Simulation summary

r²SCAN+rVV10 gives In2TeO6 (space group P321) a ρ of 6.82 g cm⁻³, an energy above the lowest-energy combination of other phases of -91 meV atom⁻¹ and a cohesive energy (E_coh) of 4.42 eV atom⁻¹. DFT-r2SCAN gives perovskite NaO3Sb (space group Pnma) a ρ of 5.67 g cm⁻³, an energy above the lowest-energy combination of other phases of 49 meV atom⁻¹ and a cohesive energy (E_coh) of 4.17 eV atom⁻¹. Experimentally, NaO3Sb (R-3) has a density of 4.8 g/cm³ (powder, commercial grade, about 95% pure). DFT-r2SCAN predicts that alpha-LiGaO2 (space group R-3m) has a ρ of 5.13 g cm⁻³, an energy above the lowest-energy combination of other phases of 38 meV atom⁻¹ and a cohesive energy (E_coh) of 4.70 eV atom⁻¹. Experiment gives LiGaO2 (orthorhombic, class 2mm, Pna21) a density of 4.19 g/cm³. DFT (LDA) predicts that K2LuO4Y (space group P2/m) has a ρ of 5.71 g cm⁻³. r²SCAN+rVV10 gives Ruddlesden-Popper Ba2O4Pb a ρ of 7.39 g cm⁻³, an energy above the lowest-energy combination of other phases of -27 meV atom⁻¹ and a cohesive energy (E_coh) of 5.00 eV atom⁻¹. In experiments on it, the density is 7.34 g/cm³ (tetragonal). r²SCAN+rVV10 predicts that LiPtInSn (space group F-43m) has a ρ of 10.11 g cm⁻³, a cohesive energy (E_coh) of 3.93 eV atom⁻¹ and a density of states at the Fermi level of 0.236 per eV per atom. r²SCAN+rVV10 predicts that AlO4V (space group R32) has a ρ of 2.07 g cm⁻³, an energy above the lowest-energy combination of other phases of 114 meV atom⁻¹ and a cohesive energy (E_coh) of 6.12 eV atom⁻¹. r²SCAN+rVV10 gives O8PbTi3 (space group P-42_1m) a ρ of 5.93 g cm⁻³, an energy above the lowest-energy combination of other phases of 37 meV atom⁻¹ and a cohesive energy (E_coh) of 6.14 eV atom⁻¹. DFT-r2SCAN gives C3Ga2Hf4 (space group P-3m1) a ρ of 10.97 g cm⁻³, an energy above the lowest-energy combination of other phases of 93 meV atom⁻¹, a cohesive energy (E_coh) of 6.80 eV atom⁻¹ and a density of states at the Fermi level of 0.47 per eV per atom. r²SCAN+rVV10 predicts that CeHf2O6 (space group Pmmn) has a ρ of 9.35 g cm⁻³, an energy above the lowest-energy combination of other phases of 82 meV atom⁻¹ and a cohesive energy (E_coh) of 7.62 eV atom⁻¹. DFT-PBEsol gives B2Ir5Mg2Sb (space group P4/mbm) a ρ of 14.03 g cm⁻³ and a density of states at the Fermi level of 0.26 per eV per atom. DFT-PBE predicts that B2 AlOs has a ρ of 13.12 g cm⁻³, an energy above the lowest-energy combination of other phases of 37 meV atom⁻¹, a cohesive energy (E_coh) of 6.29 eV atom⁻¹ and a density of states at the Fermi level of 0.67 per eV per atom. Experimentally, it has a density of 13.288 g/cm³ (X-ray). r²SCAN+rVV10 predicts that BrClTi (space group P-3m1) has a ρ of 4.19 g cm⁻³, an energy above the lowest-energy combination of other phases of 46 meV atom⁻¹ and a cohesive energy (E_coh) of 4.15 eV atom⁻¹. DFT-r2SCAN predicts that CuLaSi (space group I4_1md) has a ρ of 5.98 g cm⁻³, an energy above the lowest-energy combination of other phases of 23 meV atom⁻¹, a cohesive energy (E_coh) of 4.81 eV atom⁻¹ and a density of states at the Fermi level of 0.66 per eV per atom. DFT-r2SCAN gives BaGeO9Si3 (space group Ama2) a ρ of 4.09 g cm⁻³, an energy above the lowest-energy combination of other phases of 42 meV atom⁻¹ and a cohesive energy (E_coh) of 6.08 eV atom⁻¹. DFT-PBE gives CeRh3 (space group Pm-3m) a ρ of 11.14 g cm⁻³, an energy above the lowest-energy combination of other phases of -66 meV atom⁻¹, a cohesive energy (E_coh) of 6.00 eV atom⁻¹ and a density of states at the Fermi level of 0.84 per eV per atom. DFT-r2SCAN gives TlLaThN2 (space group I4mm) (no spin) a ρ of 8.52 g cm⁻³, a cohesive energy (E_coh) of 5.60 eV atom⁻¹ and a density of states at the Fermi level of 0.236 per eV per atom. DFT-r2SCAN predicts that KCa2PdH5 (space group I4/mcm) has a ρ of 3.07 g cm⁻³, an energy above the lowest-energy combination of other phases of 36 meV atom⁻¹ and a cohesive energy (E_coh) of 2.84 eV atom⁻¹. DFT-r2SCAN predicts that BiF6K (space group R-3m) has a ρ of 4.62 g cm⁻³, an energy above the lowest-energy combination of other phases of 9 meV atom⁻¹ and a cohesive energy (E_coh) of 3.43 eV atom⁻¹. r²SCAN+rVV10 gives Br3CuPb (space group Cmcm) a ρ of 6.27 g cm⁻³, an energy above the lowest-energy combination of other phases of 46 meV atom⁻¹ and a cohesive energy (E_coh) of 3.06 eV atom⁻¹. vdW-DF-cx gives Br6ClHf2 (space group P-1) a ρ of 5.31 g cm⁻³ and an energy above the lowest-energy combination of other phases of 28 meV atom⁻¹. r²SCAN+rVV10 predicts that β-Br2Sr (space group Fm-3m) has a ρ of 4.14 g cm⁻³, an energy above the lowest-energy combination of other phases of 19 meV atom⁻¹ and a cohesive energy (E_coh) of 4.04 eV atom⁻¹. Measurements on Br2Sr (P4/n) find a density of 4.22 g/cm³ (288 to 298 K) and a cohesive energy of 263.6 kcal/mol, or 3.81 eV per atom. DFT-PBE predicts that B2 AsTh has a ρ of 10.48 g cm⁻³, an energy above the lowest-energy combination of other phases of 287 meV atom⁻¹, a cohesive energy (E_coh) of 5.74 eV atom⁻¹ and a density of states at the Fermi level of 0.89 per eV per atom. r²SCAN+rVV10 gives AlN a ρ of 3.28 g cm⁻³, an energy above the lowest-energy combination of other phases of -1655 meV atom⁻¹ and a cohesive energy (E_coh) of 5.95 eV atom⁻¹. Experimentally, AlN (P63mc) has a density of 3.3 g/cm³ (ceramic, 99% purity) and a cohesive energy of 5.76 eV per atom (heats of formation).